With r²SCAN with HSE06 band edges, we obtain for the Co interstitial in InAlP₂ (space group P4̄m2, no. 115) (remark: a lower state may be missing) a zero-phonon line for hole capture in charge state 0 of 1.53 eV, a dFC (hole capture, initial charge state 0) of 0.23 eV, an average vibrational quantum for hole capture by a center of charge 0 of 31 meV, a lower limit on the Huang–Rhys factor for hole capture by a center of charge 0 of 7.4, a classical NMP hole-capture barrier (initial charge state 0) of 1.87 eV and a full width at half maximum of the emission band at room temperature for hole capture at charge 0 of 0.27 eV.

Calculations on Au on Al's site in GaAl7N8 (space group Cm) (an ordered alloy, on the 2a site with 4 N neighbours at a mean 1.90 Å) with r²SCAN with HSE06 band edges yield a zero-phonon line for hole capture in charge state -2 of 2.90 eV, a dFC (hole capture, initial charge state -2) of 0.53 eV, an average vibrational quantum for hole capture by a center of charge -2 of 70 meV, a classical NMP hole-capture barrier (initial charge state -2) of 2.62 eV and a full width at half maximum of the emission band at room temperature for hole capture at charge -2 of 0.49 eV.

With DFT-HSE06, we obtain for Fe replacing Cd in Mg₃CdTe₄ (space group P4̄3m, no. 215) (alloy with an ordered atomic arrangement) (remark: this method missed its lab check on levels) a 0–0 transition energy for electron capture starting from charge state +1 of 2.55 eV, a relaxation energy E_rel (electron capture, initial charge +1) of 0.26 eV, an average phonon energy for electron capture in charge state +1 of 28 meV, a lower limit of the Huang-Rhys parameter for electron capture at q = +1 of 9.4, a classical barrier for nonradiative electron capture in the +1 charge state of 4.96 eV and a peak emission energy Eem for electron capture at charge +1 (if radiative) of 2.28 eV.

Calculations on Pt on Dy's site in Dy2O3 (space group Ia-3) (on the 24d site with 6 O neighbours at a mean 2.28 Å) with DD-RSH-CAM (remark: a charge may not be stable) yield a zero-phonon line for hole capture in charge state 0 of 3.44 eV, a dFC (hole capture, initial charge state 0) of 2.06 eV, an average vibrational quantum for hole capture by a center of charge 0 of 41 meV, a lower limit on the Huang–Rhys factor for hole capture by a center of charge 0 of 50.4, a classical NMP hole-capture barrier (initial charge state 0) of 0.23 eV and an Eem (radiative h⁺ capture, initial charge 0) of 1.38 eV.

With DD-RSH-CAM, we obtain for the Ni interstitial in MgZnSe₂ (space group P4̄m2, no. 115) (alloy with an ordered atomic arrangement) (remark: a lower state may be missing; this method missed its lab check on levels) a 0–0 transition energy for electron capture starting from charge state +2 of 1.95 eV, a relaxation energy E_rel (electron capture, initial charge +2) of 0.40 eV, an average phonon energy for electron capture in charge state +2 of 29 meV, a lower limit of the Huang-Rhys parameter for electron capture at q = +2 of 13.5, a classical barrier for nonradiative electron capture in the +2 charge state of 1.52 eV and a peak emission energy Eem for electron capture at charge +2 (if radiative) of 1.55 eV.

Calculations on Ce replacing Be in wurtzite BeO (space group P6₃mc, no. 186) with DFT-HSE06 (remark: not checked against measurements) yield a 0–0 transition energy for electron capture starting from charge state +2 of 6.75 eV, a relaxation energy E_rel (electron capture, initial charge +2) of 1.06 eV, an average phonon energy for electron capture in charge state +2 of 106 meV, a lower limit of the Huang-Rhys parameter for electron capture at q = +2 of 10.0, a classical barrier for nonradiative electron capture in the +2 charge state of 7.63 eV and a peak emission energy Eem for electron capture at charge +2 (if radiative) of 5.69 eV.

With r²SCAN+rVV10 with HSE06 band edges, we obtain for the Fe interstitial in Al₂SbAs (space group P4̄m2, no. 115) (alloy with an ordered atomic arrangement) (remark: a lower state may be missing) a zero-phonon line for hole capture in charge state 0 of 1.12 eV, a dFC (hole capture, initial charge state 0) of 0.17 eV, an average vibrational quantum for hole capture by a center of charge 0 of 33 meV, a lower limit on the Huang–Rhys factor for hole capture by a center of charge 0 of 5.0, a classical NMP hole-capture barrier (initial charge state 0) of 1.38 eV and a full width at half maximum of the emission band at room temperature for hole capture at charge 0 of 0.23 eV.

With DFT-HSE06, we obtain for Mo replacing Sb in stibnite Sb₂S₃ (space group Pnma, no. 62) (4c site, 5-fold coordinated by sulfur, average site–S distance 2.70 Å) (remark: a charge may not be stable) a 0–0 transition energy for electron capture starting from charge state +1 of 1.19 eV, a relaxation energy E_rel (electron capture, initial charge +1) of 0.33 eV, an average phonon energy for electron capture in charge state +1 of 33 meV, a lower limit of the Huang-Rhys parameter for electron capture at q = +1 of 10.0, a classical barrier for nonradiative electron capture in the +1 charge state of 0.58 eV and a peak emission energy Eem for electron capture at charge +1 (if radiative) of 0.87 eV.

With DFT-HSE06, we obtain for the Pd interstitial in cubic CdS (space group F4̄3m, no. 216) (remark: a lower state may be missing; this method missed its lab check on levels) a 0–0 transition energy for electron capture starting from charge state +1 of 1.17 eV, a relaxation energy E_rel (electron capture, initial charge +1) of 0.42 eV, an average phonon energy for electron capture in charge state +1 of 27 meV, a lower limit of the Huang-Rhys parameter for electron capture at q = +1 of 15.3, a classical barrier for nonradiative electron capture in the +1 charge state of 0.34 eV and a peak emission energy Eem for electron capture at charge +1 (if radiative) of 0.75 eV.

Calculations on Re replacing Al in Ga₇AlAs₈ (space group F4̄3m, no. 216) (alloy with an ordered atomic arrangement) with DFT-HSE06 yield a 0–0 transition energy for electron capture starting from charge state +1 of 1.18 eV, a relaxation energy E_rel (electron capture, initial charge +1) of 0.07 eV, a peak emission energy Eem for electron capture at charge +1 (if radiative) of 1.11 eV and an emission linewidth at room temperature for electron capture by the +1 charge state of 0.14 eV.

With DD-RSH-CAM, we obtain for C on Al's site in Al8SbAs7 (space group F-43m) (an ordered alloy, on the 16e site with 3 As + 1 Sb neighbours at a mean 2.49 Å) (remark: this method missed its lab check on levels) a zero-phonon line for hole capture in charge state 0 of 1.24 eV, a dFC (hole capture, initial charge state 0) of 0.15 eV, an average vibrational quantum for hole capture by a center of charge 0 of 35 meV, a lower limit on the Huang–Rhys factor for hole capture by a center of charge 0 of 4.2, a classical NMP hole-capture barrier (initial charge state 0) of 2.00 eV and an Eem (radiative h⁺ capture, initial charge 0) of 1.09 eV.

Calculations on Se on O's site in α-TeO2 (space group P41212) with r²SCAN with HSE06 band edges yield a 0–0 transition energy for electron capture starting from charge state +2 of 2.33 eV, a relaxation energy E_rel (electron capture, initial charge +2) of 1.62 eV, an average phonon energy for electron capture in charge state +2 of 33 meV and a classical barrier for nonradiative electron capture in the +2 charge state of 0.08 eV.

Calculations on Nb replacing Ge in α-quartz GeO₂ (space group P3₁21, no. 152) with DD-RSH-CAM (remark: this method missed its lab check on levels) yield a zero-phonon line for hole capture in charge state 0 of 6.55 eV, a dFC (hole capture, initial charge state 0) of 1.38 eV, an average vibrational quantum for hole capture by a center of charge 0 of 92 meV, a lower limit on the Huang–Rhys factor for hole capture by a center of charge 0 of 15.1, a classical NMP hole-capture barrier (initial charge state 0) of 4.83 eV and an Eem (radiative h⁺ capture, initial charge 0) of 5.17 eV.

With r²SCAN with HSE06 band edges, we obtain for Co on Sn's site in Zn2SnO4 (space group P4122) (remark: this method missed its lab check on levels) a zero-phonon line for hole capture in charge state -1 of 1.99 eV, a dFC (hole capture, initial charge state -1) of 0.57 eV, an average vibrational quantum for hole capture by a center of charge -1 of 63 meV, a lower limit on the Huang–Rhys factor for hole capture by a center of charge -1 of 9.1, a classical NMP hole-capture barrier (initial charge state -1) of 0.87 eV and a full width at half maximum of the emission band at room temperature for hole capture at charge -1 of 0.49 eV.

With r²SCAN with HSE06 band edges, we obtain for Ge replacing S in sphalerite (ZnS) (remark: may be too deep) a 0–0 transition energy for electron capture starting from charge state +1 of 2.17 eV, a relaxation energy E_rel (electron capture, initial charge +1) of 0.52 eV, an average phonon energy for electron capture in charge state +1 of 24 meV, a lower limit of the Huang-Rhys parameter for electron capture at q = +1 of 21.3, a classical barrier for nonradiative electron capture in the +1 charge state of 1.30 eV and an emission linewidth at room temperature for electron capture by the +1 charge state of 0.40 eV.

With DFT-HSE06, we obtain for Ag replacing Ta in ferroelectric LiTaO₃ (space group R3c, no. 161) a 0–0 transition energy for electron capture starting from charge state -2 of 2.91 eV, a relaxation energy E_rel (electron capture, initial charge -2) of 1.06 eV, an average phonon energy for electron capture in charge state -2 of 81 meV, a lower limit of the Huang-Rhys parameter for electron capture at q = -2 of 13.0, a classical barrier for nonradiative electron capture in the -2 charge state of 0.81 eV and a peak emission energy Eem for electron capture at charge -2 (if radiative) of 1.85 eV.